Task: estimate the r2SCAN meta-GGA result for Y$_{3}$PdGa$_{3}$Si$_{2}$ [P-62m, No. 189].
Answer: lightness (L*) 76, CIELAB a* 4, CIELAB b* -3 and chroma (C*$_{ab}$) 5

Task: estimate the r2SCAN meta-GGA result for Mo$_{3}$PdPtN [P2$_{1}$3, No. 198].
Answer: lightness (L*) 84, CIELAB a* 0.00, CIELAB b* 1 and chroma (C*$_{ab}$) 1

Task: estimate the r2SCAN meta-GGA result for ScNiCuIn [F-43m, No. 216].
Answer: lightness (L*) 75, CIELAB a* 7, CIELAB b* 14 and chroma (C*$_{ab}$) 15

Q: What does r2SCAN meta-GGA give for Y$_{4}$GeSe$_{3}$ [I4/mmm, No. 139]?
A: The lightness (L*) is 60, the CIELAB a* is -1, the CIELAB b* is -1 and the chroma (C*$_{ab}$) is 2.

Q: What does r2SCAN meta-GGA give for orthorhombic YbPdSn?
A: The lightness (L*) is 75, the CIELAB a* is 4, the CIELAB b* is 0.00 and the chroma (C*$_{ab}$) is 4.

Q: What does r2SCAN meta-GGA give for LaAg$_{2}$GaSn [P4/nmm, No. 129]?
A: The lightness (L*) is 77, the CIELAB a* is 0.00, the CIELAB b* is 5 and the chroma (C*$_{ab}$) is 5.

Q: What does r2SCAN meta-GGA give for ScPd$_{2}$Ag [P4/mmm, No. 123]?
A: The lightness (L*) is 82, the CIELAB a* is -1, the CIELAB b* is -1 and the chroma (C*$_{ab}$) is 2.

Task: estimate the r2SCAN+rVV10 result for Y$_{4}$SiTeSe$_{2}$ [P2/m, No. 10].
Answer: lightness (L*) 62, CIELAB a* 1, CIELAB b* 3 and chroma (C*$_{ab}$) 4

Q: What does r2SCAN meta-GGA give for YIr$_{2}$Ge$_{2}$ [I4/mmm, No. 139]?
A: The lightness (L*) is 72, the CIELAB a* is 5, the CIELAB b* is 1 and the chroma (C*$_{ab}$) is 5.

Q: What does r2SCAN+rVV10 give for CaInAs [P4/nmm, No. 129]?
A: The lightness (L*) is 67, the CIELAB a* is -1, the CIELAB b* is 4 and the chroma (C*$_{ab}$) is 4.

Q: What does r2SCAN meta-GGA give for Sr$_{2}$Pt$_{4}$AgAs$_{3}$ [P-4m2, No. 115]?
A: The lightness (L*) is 75, the CIELAB a* is -5, the CIELAB b* is 7 and the chroma (C*$_{ab}$) is 9.

Task: estimate the r2SCAN meta-GGA result for CuGaSe2 [P3m1].
Answer: lightness (L*) 61, CIELAB a* 1, CIELAB b* -2 and chroma (C*$_{ab}$) 2

Task: estimate the r2SCAN meta-GGA result for IrCuB [Fdd2, No. 43].
Answer: lightness (L*) 75, CIELAB a* 1, CIELAB b* 1 and chroma (C*$_{ab}$) 1

Task: estimate the r2SCAN+rVV10 result for SrRhPdBi$_{2}$ [P2$_{1}$/m, No. 11].
Answer: lightness (L*) 73, CIELAB a* 2, CIELAB b* 14 and chroma (C*$_{ab}$) 15

Q: What does r2SCAN+rVV10 give for Ag$_{2}$VSe$_{4}$ [P-42m, No. 111]?
A: The lightness (L*) is 59, the CIELAB a* is 1, the CIELAB b* is 3 and the chroma (C*$_{ab}$) is 3.

Q: What does r2SCAN+rVV10 give for Y$_{2}$SnP [R-3m, No. 166]?
A: The lightness (L*) is 70, the CIELAB a* is 7, the CIELAB b* is -1 and the chroma (C*$_{ab}$) is 7.